Computed values

r²SCAN+rVV10 predicts that monoclinic (P21/c) HfO2 with Sc on 6.25% of the cation sites, compensating vacancies on 1.56% of the O sites and uncompensated vacancies on 3.12% of the O sites (stress-free, one quasi-random Hf30Sc2O61 cell) (remark: not checked against measurements) has a relative energy with respect to the ferroelectric Pca2_1 phase of -33.6 meV per formula unit.
hybrid DFT (HSE06) gives B on Ga's site next to interstitial H in zinc-blende GaAs (space group F-43m) (in its lowest form at each charge) a change in defect formation energy at -1.5% volumetric strain under hydrostatic deformation, charge state +1, Fermi level at the VBM of -65 meV, a change in defect formation energy at +1.5% volumetric strain under hydrostatic deformation, charge state +1, Fermi level at the VBM of 62 meV, an E_f(ε) − E_f(0) for charge state q = +1 with EF at the VBM, biaxial strain ε = -2% in the (001) plane, most favorable orientation of -51 meV, an E_f(ε) − E_f(0) for charge state q = +1 with EF at the VBM, biaxial strain ε = +2% in the (001) plane, most favorable orientation of 181 meV, a strain-induced shift in formation energy for the lowest-energy defect orientation, uniaxial stress along [110], -1% strain, q = +1, EF = E_VBM of 20 meV and a strain-induced shift in formation energy for the lowest-energy defect orientation, uniaxial stress along [110], +1% strain, q = +1, EF = E_VBM of 20 meV.
ωB97M-V//ωB97X-D3(BJ) gives the gas-phase dissociation SiH3(StBu)⁻ → SiH3 + StBu⁻ (remark: not checked against measurements; the ion is at best metastable) a dissociation energy (T = 0 K) of 0.99 eV.
ωB97M(2)//PBE0-D3(BJ) gives the gas-phase reaction In(NCO)3 → In(NCO)2 + NCO (remark: not checked against measurements) a bond dissociation enthalpy at 298 K of 350.3 kJ mol⁻¹.
r²SCAN+rVV10 predicts that the ligand transfer F* + AlCl(CH3)2 → Cl* + AlF(CH3)2, which hands Cl to a top La atom (originally bonded to 9 F) on LaF3 (0001) (surface area of 1.33 nm² per cell) has a zero-point correction to the adsorption energy before reaction of 0.05 eV and a ZPE correction to the reaction energy (separated reactants → separated products) of 0.01 eV.
DFT (r2SCAN) predicts that the Σ17 (530)[001] symmetric tilt grain boundary in fcc Al (remark: this method missed its lab check) has a GB energy of 0.62 J m-2 and a ΔV/A of 0.47 Å.
r²SCAN+rVV10 predicts that the reaction Ru(acac)2(CO)2 → Ru(acac)2(CO)* + CO (Ru(acac)2(CO)2 = bis(acetylacetonato)dicarbonylruthenium) on AlN(0001) fully covered by NH2 and NH3 in a 3:1 ratio, one per top Al site (A = 1.00 nm² per cell) (remark: not checked against measurements; the polar slab has an unscreened field) has a reaction energy from the separated reactants to the adsorbed products of 0.13 eV, an overall energy change of reaction from isolated reactants to isolated products of 0.36 eV and an energy of desorption of the volatile product of 0.23 eV.
rev-vdW-DF2 predicts that an adlayer of MeCp on Rh(211) (1.78 nm² cell) (remark: not checked against measurements; a forced packing, past saturation) has an E_f per adsorbate at 3.9 nm⁻² (average, referenced to CH4(g) and H2(g)) of 5.18 eV and an E_f per adsorbate at 4.5 nm⁻² (average, referenced to CH4(g) and H2(g)) of 5.49 eV.
HSE06 + one-dimensional multiphonon theory predicts that the Rh interstitial in monoclinic HfO2 (total magnetic moment 1 μB for q = +4 and 0 μB for q = +3) (remark: an unsure charge correction; the host also self-traps holes; the repulsion is overstated; such values missed their lab check badly, and real capture can be far faster) has a direct MPE hole capture cross section at 300 K (initial charge +3) of 1.6e-23 cm², a direct MPE hole capture cross section at 450 K (initial charge +3) of 3.6e-22 cm², a direct multiphonon rate coefficient for hole capture at T = 300 K into the defect with initial charge q = +3 of 1.1e-16 cm³/s and a thermal activation energy of σp near 300 K, hole capture by the defect in charge state +3 of 0.21 eV.
HSE06 on r²SCAN geometries gives silicon-doped SnO2 (space group P42/mnm) with 4.17% of the tin substituted (1.1×10²¹ dopant atoms/cm³) (periodic dopants in charge state q = 0, undoped lattice parameters from r2SCAN, w/o SOC) (remark: not checked against measurements) a ratio of doped to pristine conduction band velocity where EF would lie with one electron per dopant, corrected for the array's zone folding of 0.99, a Bloch character of the unfolded conduction band at the filling level for one electron per dopant atom of 99 %, a proportion of conduction-band wavefunction weight on Si sites at EF assuming one electron per dopant of 0.9 % and a site-projected conduction-band weight (replaced atom, before doping, at the level reached with one electron per dopant) of 2.3 %.
DFT (r2SCAN) gives a Ga atom (bonded to 4 O; 3.43 Å from the defect) at interstitial H (charge -1; as H on metal; nearest metals Zn at 1.7 Å, Ga at 1.7 Å, Zn at 2.9 Å, Zn at 3.0 Å and In at 3.3 Å) in amorphous indium gallium zinc oxide with an atomic ratio of In:Ga:Zn = 1:1:2 (remark: such values missed their lab check; a learned potential made the glass; usually not the lowest form at this charge; includes a lasting rearrangement of the glass) a quadrupole interaction constant C_Q of the ⁷¹Ga nucleus of 13.5 MHz and an electric-field-gradient (EFG) asymmetry η of 0.68.
r²SCAN+rVV10 gives a C atom (in C6H18N3Si; bonded to 3 H and N; C-N 1.45 Å) of reacted SiH(NMe2)3 (split into C6H18N3Si (on Ru) and H (on Ru)) on bare Ru(0001) surface (surface coverage 0.99 nm⁻²) (remark: other products may be lower) a min. C-H bond distance of 1.09 Å, a d_max(C–H) of 1.10 Å and a height relative to the topmost heavy atom of the surface before adsorption of 3.7 Å.
PBEsol on r²SCAN geometries gives interstitial Ru in IrO2 (space group P42/mnm) (remark: not checked against measurements) a heat of solution of Ru from bulk ruthenium of 5.00 eV.
HSE06 on r²SCAN geometries predicts that an O atom (bonded to 1 In and 2 Ga; 3.42 Å from the defect) at an O vacancy (charge +2; the missing O was bonded to 2 In and 1 Ga; nearest metals In at 2.4 Å, In at 2.5 Å, Ga at 3.0 Å, In at 3.2 Å and Ga at 3.4 Å) in a-In-Ga-O (cation ratio In:Ga = 3:1) (remark: such values missed their lab check; a learned potential made the glass; the sign means little, as η is near 1) has a ¹⁷O QCC (C_Q) of 5.43 MHz.
optB88-vdW//rev-vdW-DF2 gives adsorbed Al(C2H5)(acac) on the mixed Al/Co-terminated CoAl(110) surface (acac: acetylacetonate) (remark: the same calculation in rev-vdW-DF2 missed its lab check; the program warned about an electronic state) a formation energy relative to Al(s), CH4(g), H2O(g) and H2(g) of 2.47 eV.
harmonic transition-state theory on RPBE//rev-vdW-DF2 gives cleavage of chlorine from surface-bound SiBr2Cl2, with SiBr2Cl and Cl both staying adsorbed, on C54-TiSi2(111) terminated by silicon (remark: the reactant is unbound in this method, so this means little) a log10 of the forward rate coefficient in s⁻¹ at 200 °C of 3.9, a log10 of the forward rate coefficient in s⁻¹ at 300 °C of 5.4 and a log10 of the forward rate coefficient in s⁻¹ at 400 °C of 6.5.
DFT (r2SCAN) predicts that the (103)[010] symmetric tilt grain boundary in C11b WSi2 (remark: not checked against measurements) has a GB energy of 0.890 J m-2 and a ΔV/A of 0.02 Å.
r²SCAN+rVV10 gives the band of the torsion of OH bonded to Si (2 modes per cell) at the reacting site after the step O-SiH2I* + H2O → O-SiH2(OH)* + HI (earlier: SiH2I2 binds at O-H and loses I as HI) on OH-terminated α-cristobalite SiO2(101) with 4.9 single Si-OH groups per nm² (in-plane cell area of 1.6 nm²) (remark: not checked against measurements; the product may have lower forms; less sure, as it couples to atoms that were held) an infrared intensity per cell for polarization perpendicular to the surface of 47 km/mol.
r²SCAN+rVV10 predicts that the reaction O-H* + MoO2Cl2 → O-MoO2Cl* + HCl at a full inhibitor layer of bis(dimethylamino)dimethylsilane (bound by SiMe2(NMe2)2 + H* → SiC4H12N* + C2H7N; 2.3 per nm²) on hydroxylated monoclinic ZrO2(-111), with 4.5 bridging OH per nm² (1.33 nm² cell) (remark: an unconfirmed saddle; the reference layer relaxed to a lower form) has a q_Bader of the reacting O atom at the transition state of -1.26 e, a q_Bader of the reacting H atom at the transition state of 0.60 e, a q_Bader of the reacting Mo atom at the transition state of 2.54 e and a q_Bader of the reacting Cl atom at the transition state of -0.70 e.
DFT (r2SCAN) gives hydrogen-occupied oxygen vacancy (one H) in amorphous Ga2O3 (H attached to Ga (1.65 Å) and a second Ga (1.93 Å), 2.42 Å from the closest O, charge state q = +1) (remark: a learned potential made the glass; this method's wavenumbers just missed their lab check) a highest harmonic wavenumber of H of 1597 cm⁻¹ and a H Bader charge of -0.46 e.
r²SCAN on r²SCAN+rVV10 geometries predicts that a slab model of the orthorhombic Pca21 Hf0.5Zr0.5O2 (111) surface (free-standing, 5 cation layers) (P along c, Hf and Zr ordered on alternate planes, 2 NH substituted for as many O per 45 Å² on each face) (remark: not checked against measurements; sensitive to the arrangement of H) has a vacuum level of the positively polarized surface relative to the negatively polarized surface of -1.49 eV.
B2GP-PLYP-D3(BJ)//ωB97X-D3(BJ) gives gaseous GeCl3(OCH2CF3) (name: trichloro(2,2,2-trifluoroethoxy)germane) (remark: not checked against measurements) a vertical IE of 11.71 eV, an adiabatic IE of 10.77 eV, a vertical first electron affinity of 0.33 eV, an electron affinity (adiabatic) of 1.91 eV and a VDE of the anion of 3.65 eV.
hybrid DFT (HSE06) gives the Mo interstitial in diamond cubic Si (charge +1, spin 1/2, about C3v symmetry, nucleus: Si with 4 Si at 2.35 to 2.36 Å, 4.5 Å from the atom with the most spin, mean of 6 alike) (remark: sensitive to the k-mesh) a Voronoi spin population of the atom of 0.001 electrons, an atomic s spin population ρs (PAW sphere) of -0.001 electrons, a p-orbital spin population in the atom's PAW sphere of -0.002 electrons and a d contribution to the site's PAW-sphere spin magnetisation of 0.001 electrons.
harmonic transition-state theory on RPBE//rev-vdW-DF2 gives the reaction of adsorbed TaNI3 with adsorbed H to form adsorbed TaNI2 and HI on the N-terminated (10-11) surface of ε-TaN (remark: the barrier may be too low, as DFT didn't follow the whole path; the saddle is mainly another motion than the bond's breaking) a log10(kf/s⁻¹) at 200 °C, per site at unit coverages of -9.2, a log10(kf/s⁻¹) at 300 °C, per site at unit coverages of -5.1, a log10(kf/s⁻¹) at 400 °C, per site at unit coverages of -2.3 and a log₁₀(k_−1/s⁻¹), reverse step, per site with θ = 1 for each reacting adsorbate, T = 300 °C of 7.4.